{"compound": "Pb2ZrSnO6", "space_group": "Amm2", "system": "+2% biaxial strain parallel to (001)", "method": "MACE-MPA-0 (machine-learned potential)", "ΔE vs. the undeformed cell [meV per atom]": 7.418, "average in-plane normal stress (+ tensile, − compressive) [GPa]": 3.992}
{"compound": "ordered Cd0.25Zn0.75O", "space_group": "Pm", "system": "+3% biaxial strain parallel to (001)", "method": "r2SCAN meta-GGA", "remark": "doubtful: it includes the strain energy of another functional's geometry", "ΔE vs. the undeformed cell [meV per atom]": 25.85}
{"compound": "W6Ag", "space_group": "Fmmm", "system": "+1.6% biaxial strain parallel to (100)", "method": "EAM (force field)", "ΔE vs. the undeformed cell [meV per atom]": 11.20, "average in-plane normal stress (+ tensile, − compressive) [GPa]": 6.763}
{"compound": "19H-SiC", "system": "+2% biaxial strain parallel to (10-10)", "method": "r2SCAN meta-GGA", "ΔE vs. the undeformed cell [meV per atom]": 14.22, "average in-plane normal stress (+ tensile, − compressive) [GPa]": 10.76}
{"compound": "ordered SnS0.5Se0.5", "system": "2D sheet, ε = +2.4% along the shortest lattice translation, zero transverse strain", "method": "DFT (PBE)", "ΔE vs. the undeformed cell [meV per atom]": 3.603, "2D uniaxial stress σ (positive in tension) [N/m]": 1.056}
{"compound": "ordered AlP0.5As0.5", "space_group": "R3m", "system": "+2.4% biaxial strain parallel to (0001)", "method": "PET-OMat-S (machine-learned potential)", "ΔE vs. the undeformed cell [meV per atom]": 12.74, "average in-plane normal stress (+ tensile, − compressive) [GPa]": 3.715}
{"compound": "GeSi2N4", "space_group": "Cc", "system": "-2% uniaxial strain along [001]", "method": "GFN1-xTB (tight binding)", "ΔE vs. the undeformed cell [meV per atom]": 4.002, "uniaxial tensile stress (negative in compression) [GPa]": -5.913}
{"compound": "CoNi2Si6", "space_group": "P-3m1", "system": "-1.5% biaxial strain parallel to (0001)", "method": "DFT (PBE)", "remark": "doubtful", "ΔE vs. the undeformed cell [meV per atom]": 6.334}
{"compound": "wurtzite GaP", "space_group": "P63mc", "system": "+2% biaxial strain in the (10-10) plane", "method": "r2SCAN meta-GGA", "ΔE vs. the undeformed cell [meV per atom]": 9.554, "average in-plane normal stress (+ tensile, − compressive) [GPa]": 3.682}
{"compound": "Sc2SeTe2", "system": "sheet, +1.2% uniaxial strain in its plane, at right angles to a shortest lattice vector", "method": "MACE-MPA-0 (machine-learned potential)", "ΔE vs. the undeformed cell [meV per atom]": 0.851, "2D uniaxial stress σ (positive in tension) [N/m]": 0.794}
{"compound": "Ba2TiSnO6", "space_group": "P4/mmm", "system": "+0.5% biaxial strain in the (001) plane", "method": "rigid-ion Morse (force field)", "ΔE vs. the undeformed cell [meV per atom]": 0.522, "average in-plane normal stress (+ tensile, − compressive) [GPa]": 1.239}
{"compound": "La4AgAuCu2Se8", "space_group": "P2", "system": "+1.5% uniaxial strain along [010]", "method": "DFT (PBEsol)", "ΔE vs. the undeformed cell [meV per atom]": 0.558, "uniaxial tensile stress (negative in compression) [GPa]": 0.525}
{"compound": "Bi2S3", "space_group": "R-3m", "system": "-2% uniaxial strain along [11-20]", "method": "CHGNet 0.3.0+D3(BJ) (machine-learned potential)", "ΔE vs. the undeformed cell [meV per atom]": 0.123, "uniaxial tensile stress (negative in compression) [GPa]": -0.070}
{"compound": "Ag2InGaTe4", "space_group": "Ama2", "system": "+2% biaxial strain parallel to (001)", "method": "PET-OMAD-S (machine-learned potential)", "ΔE vs. the undeformed cell [meV per atom]": 2.793, "average in-plane normal stress (+ tensile, − compressive) [GPa]": 0.667}
{"compound": "WN2", "space_group": "P63/mmc", "system": "uniaxial strain ∥ [0001]: +2.4%", "method": "DFT (PBE)", "ΔE vs. the undeformed cell [meV per atom]": 14.33, "uniaxial tensile stress (negative in compression) [GPa]": 19.92}
{"compound": "chalcopyrite AgInSe2", "space_group": "I-42d", "system": "-2% biaxial strain in the (001) plane", "method": "PET-OMat-S (machine-learned potential)", "ΔE vs. the undeformed cell [meV per atom]": 2.737, "average in-plane normal stress (+ tensile, − compressive) [GPa]": -0.759}